Simulation summary

formula; symmetry; method; theoretical band gap [eV]
K2Si4O9; P63/m; r²SCAN; 5.56